Calculated properties

Si-Si bond cleavage in Si(SiH$_{3}$)F$_{2}$-SiH$_{3}$ (a cluster model of silicon) by HF$_{2}$⁻ in aqueous solution, A-type (associative) path, +1 explicit H2O, 1 M etchant | ωB97M-V/C-PCM//B3LYP-D4 (remark: this method missed its lab check; in ωB97M-V/SMD it lies below a neighboring minimum, so is no barrier from that side; with so few waters the separated reactants lie too high, so the etchant seems too reactive) | G$_{rel}$ of TS3 (forming Si···F bond, 2 H transfers, zero at separated reactants, 25 °C): 46.2 kJ/mol
Si-O bond breaking by HF(aq) in SiGe modeled as a SiH$_{2}$(GeH$_{3}$)-OH cluster, plus 3 explicit H2O, etchant conc. 1 M, proceeding associatively | LC-ωPBE-D3(BJ)/SMD//B3LYP-D4 (remark: this method missed its lab check; no saddle was found, so a constrained structure stands in for it) | free energy at 25 °C of the third activated complex (cleavage of the Si-O bond) with the separated reactants taken as zero: 19.8 kJ/mol
Si-N scission by HF with H$_{3}$PO$_{4}$ (aqueous, SiCN modeled as the cluster Si(CH$_{3}$)$_{2}$(NH$_{2}$)-NHSiH$_{3}$), with 3 extra water molecules treated explicitly, 1 mol L⁻¹ preassembled etchant, via an associative pathway | ωB97M-V/C-PCM//B3LYP-D4 (remark: this method missed its lab check; the vibrations don't confirm a saddle) | free energy at 25 °C of the third activated complex (cleavage of the Si-N bond) with the separated reactants taken as zero: -14.3 kJ/mol
Ga-As bond breaking by HF(aq) in GaAs modeled as a Ga(OH)$_{2}$(H$_{2}$O)-AsH$_{2}$ cluster, with 2 extra explicit water molecules and 1 M etchant, route where the new group first attaches to the metal | LC-ωPBE-D3(BJ)/SMD//B3LYP-D4 (remark: this method missed its lab check; in ωB97M-V/SMD it lies below a neighboring minimum, so is no barrier from that side; includes the metal's uptake of water; the metal may hold too few waters) | free energy at 25 °C of the third activated complex (cleavage of the Ga-As bond) with the separated reactants taken as zero: -3.1 kJ/mol
Ga-As bond breaking by HCl(aq) in GaAs modeled as a Ga(OH)$_{2}$(H$_{2}$O)-AsH$_{2}$ cluster, explicit solvation by 3 extra waters, 1 molar etchant in preassociated form, bond from metal to entering group formed first | ωB97M-V/SMD//B3LYP-D4 (remark: this method missed its lab check; in ωB97M-V/SMD it lies below a neighboring minimum, so is no barrier from that side; includes the metal's uptake of water; the metal may hold too few waters) | free energy at 25 °C of the third activated complex (cleavage of the Ga-As bond) with the separated reactants taken as zero: -21.2 kJ/mol
H$_{3}$O⁺-assisted hydrolysis of Si(OH)$_{3}$–OSi(OH)$_{2}$F (a cluster mimicking SiO$_{2}$) at the Si–O bond in water, plus 3 explicit H2O, etchant conc. 1 M, proceeding associatively | r²SCAN-D4/SMD//B3LYP-D4 (remark: this method missed its lab check; a structure keeps a stray imaginary mode; probably too high, as the hydronium must stay beside the bond) | Gibbs energy ΔG at 25 °C of transition state 3 (silicon–oxygen bond cleavage accompanied by hydrogen transfer) referenced to infinitely separated reactants: 81.6 kJ/mol
scission of the boron–oxygen bond of BF$_{2}$-OSi(OH)$_{3}$, a cluster model of borosilicate glass, by HF plus H$_{3}$PO$_{4}$ in water, with 3 extra water molecules treated explicitly, 1 mol L⁻¹ preassembled etchant, via an associative pathway | LC-ωPBE-D3(BJ)/SMD//B3LYP-D4 (remark: this method missed its lab check; no saddle was found, so a constrained structure stands in for it) | free energy at 25 °C of the third activated complex (cleavage of the B-O bond) with the separated reactants taken as zero: 43.4 kJ/mol